Compound	Symmetry	Method	Remark	Result
KBiSe2	R3m	LDA	-	harmonic average of the effective mass of holes over crystal directions 1.124 m_0
Ba2Lu2O5	P4/mmm	mTASK	-	harmonic average of the effective mass of holes over crystal directions 1.520 m_0
PdPtS4Cl4	P-1	HSE06+D3(BJ)	doubtful	harmonic average of the effective mass of holes over crystal directions 0.205 m_0
Al4PAs2Sb	R3m	LDA	-	harmonic average of the effective mass of holes over crystal directions 0.266 m_0
Ba2AgAuO4	C2/m	PBEsol	-	harmonic average of the effective mass of holes over crystal directions 1.120 m_0; polycrystalline shear modulus in the Voigt-Reuss-Hill approximation 22.30 GPa; aggregate Young's modulus Y (VRH) 61.22 GPa; Poisson's ratio (Voigt–Reuss–Hill average) 0.373; v_L (polycrystal) 3.782 km s⁻¹
RbLi2Sb	Fm-3m	PBEsol	-	harmonic average of the effective mass of holes over crystal directions 0.215 m_0; polycrystalline shear modulus in the Voigt-Reuss-Hill approximation 8.46 GPa; aggregate Young's modulus Y (VRH) 22.81 GPa; C11 60.19 GPa; C12 7.61 GPa
strontium orthosilicate	Fddd	PBEsol	doubtful	harmonic average of the effective mass of holes over crystal directions 2.152 m_0
calcium silicon nitride	I-42d	PBEsol	-	harmonic average of the effective mass of holes over crystal directions 1.271 m_0; polycrystalline shear modulus in the Voigt-Reuss-Hill approximation 77.68 GPa; aggregate Young's modulus Y (VRH) 197.3 GPa; C11 347.1 GPa; C12 72.52 GPa